DFT results

With r²SCAN, we obtain for AlGaIr4Sc2 (P4/mmm) a nearest neighbours (Ir–Al) of 2.68 Å, a nearest neighbours (Sc–Ir) of 2.68 Å and a nearest neighbours (Ir–Ga) of 2.70 Å. With r²SCAN, we obtain for Mn4SiAsP2 (Pmm2) a nearest neighbours (Mn–P) of 2.36 Å, a nearest neighbours (Mn–Si) of 2.51 Å and a nearest neighbours (Mn–As) of 2.54 Å. With r²SCAN, we obtain for CuSc2Y (Pnma) a nearest neighbours (Sc–Cu) of 2.65 Å and a nearest neighbours (Y–Cu) of 2.82 Å. With r²SCAN+rVV10, we obtain for La8SiAs5 (I-4) a nearest neighbours (La–Si) of 3.02 Å and a nearest neighbours (La–As) of 3.03 Å. With r²SCAN, we obtain for Bi2Pd3Se (C2/c) a nearest neighbours (Pd–Se) of 2.62 Å and a nearest neighbours (Pd–Bi) of 2.80 Å. Calculations on Rh2Ge3 (C2/m) with r²SCAN yield a nearest neighbours (Rh–Ge) of 2.44 Å. Calculations on CrWTi (I4mm) with r²SCAN yield a nearest neighbours (W–Cr) of 2.55 Å and a nearest neighbours (Ti–Cr) of 2.67 Å. With r²SCAN, we obtain for Sc6CSb2 (Fm-3m) a nearest neighbours (Sc–C) of 2.25 Å and a nearest neighbours (Sc–Sb) of 3.19 Å. With r²SCAN+rVV10, we obtain for GdNdCs2S4 (P-3m1) a nearest neighbours (Gd–S) of 2.81 Å, a nearest neighbours (Nd–S) of 2.85 Å and a nearest neighbours (Cs–S) of 3.47 Å. With r²SCAN+U, we obtain for MoTaSr2O6 (P2_1/c) a nearest neighbours (Ta–O) of 1.98 Å, a nearest neighbours (Mo–O) of 2.11 Å and a nearest neighbours (Sr–O) of 2.54 Å. Calculations on Al2Zn2Ag5 (P-1) with r²SCAN yield a nearest neighbours (Zn–Zn) of 2.51 Å, a nearest neighbours (Ag–Zn) of 2.66 Å and a nearest neighbours (Ag–Al) of 2.69 Å. Calculations on NaLaTi2O6 (R3) with r²SCAN yield a nearest neighbours (Ti–O) of 1.89 Å, a nearest neighbours (La–O) of 2.44 Å and a nearest neighbours (Na–O) of 2.45 Å. Calculations on Sr2Ru2GeN (Immm) with r²SCAN yield a nearest neighbours (Ru–N) of 1.87 Å, a nearest neighbours (Ru–Ge) of 2.45 Å and a nearest neighbours (Sr–N) of 2.72 Å. With r²SCAN, we obtain for Al4CuRhSr2 (Amm2) a nearest neighbours (Cu–Al) of 2.50 Å, a nearest neighbours (Rh–Al) of 2.53 Å, a nearest neighbours (Sr–Rh) of 3.05 Å and a nearest neighbours (Sr–Cu) of 3.11 Å. Calculations on LuI3 (lutetium triiodide) (R-3) with r²SCAN+rVV10 yield a nearest neighbours (Lu–I) of 2.97 Å. With r²SCAN+U, we obtain for Mo4Sm4O11 (Pbam) a nearest neighbours (Mo–O) of 2.05 Å and a nearest neighbours (Sm–O) of 2.29 Å. Calculations on InNi3Y3 (Cmcm) with r²SCAN yield a nearest neighbours (Ni–Ni) of 2.36 Å, a nearest neighbours (Ni–In) of 2.69 Å and a nearest neighbours (Y–Ni) of 2.89 Å. Calculations on ScCuAuAl (F-43m) with r²SCAN yield a nearest neighbours (Cu–Al) of 2.76 Å, a nearest neighbours (Sc–Au) of 2.76 Å and a nearest neighbours (Sc–Cu) of 2.76 Å. Calculations on Pt4ZrLa2Ge3 (P-4m2) with r²SCAN yield a nearest neighbours (Pt–Ge) of 2.46 Å, a nearest neighbours (Zr–Pt) of 2.66 Å and a nearest neighbours (La–Ge) of 3.30 Å. Calculations on Mg2Sc6CO (Fm-3m) with r²SCAN yield a nearest neighbours (Sc–C) of 2.26 Å, a nearest neighbours (Sc–O) of 2.29 Å and a nearest neighbours (Sc–Mg) of 3.22 Å. With r²SCAN+rVV10, we obtain for PaLiBr6 (C2) a nearest neighbours (Li–Br) of 2.67 Å and a nearest neighbours (Pa–Br) of 2.69 Å. With r²SCAN+rVV10, we obtain for C9H7BrCuN3O2 (P-1) a nearest neighbours (Cu–Br) of 2.34 Å. Calculations on C8H6N6NiZn (C2/c) with r²SCAN+rVV10 yield a nearest neighbours (C–H) of 1.09 Å, a nearest neighbours (C–N) of 1.16 Å, a nearest neighbours (Ni–C) of 1.82 Å and a nearest neighbours (Zn–N) of 1.93 Å. Calculations on SrAu6InSb2 (Cmcm) with r²SCAN yield a nearest neighbours (Au–Sb) of 2.66 Å, a nearest neighbours (Au–Au) of 2.73 Å, a nearest neighbours (Au–In) of 2.78 Å and a nearest neighbours (Sr–Au) of 3.30 Å. With r²SCAN, we obtain for Ga3Rh4La2Ca (P-4m2) a nearest neighbours (Rh–Ga) of 2.48 Å, a nearest neighbours (Ca–Rh) of 2.72 Å and a nearest neighbours (La–Rh) of 3.26 Å. Calculations on Fe3Ba8N8 (C2/m) with r²SCAN yield a nearest neighbours (Fe–N) of 1.71 Å and a nearest neighbours (Ba–N) of 2.59 Å. With r²SCAN, we obtain for W4NbZr (F-43m) a nearest neighbours (W–W) of 2.67 Å, a nearest neighbours (Nb–W) of 3.13 Å and a nearest neighbours (Zr–W) of 3.13 Å. With r²SCAN, we obtain for Ca5MgAu6 (Immm) a nearest neighbours (Mg–Au) of 2.89 Å and a nearest neighbours (Ca–Au) of 3.03 Å. With r²SCAN, we obtain for Zr2Ir5Si3 (Cmc21) a nearest neighbours (Ir–Si) of 2.30 Å, a nearest neighbours (Zr–Si) of 2.66 Å and a nearest neighbours (Zr–Ir) of 2.77 Å. Calculations on C15H9F9Sn (P-1) with r²SCAN+rVV10 yield a nearest neighbours (C–H) of 1.09 Å, a nearest neighbours (C–F) of 1.33 Å, a nearest neighbours (C–C) of 1.38 Å and a nearest neighbours (Sn–C) of 2.14 Å. Calculations on La4Sr3Se8 (C2/m) with r²SCAN+rVV10 yield a nearest neighbours (La–Se) of 3.00 Å and a nearest neighbours (Sr–Se) of 3.06 Å. Calculations on Zn7Pd3 (C2/m) with r²SCAN yield a nearest neighbours (Pd–Zn) of 2.60 Å.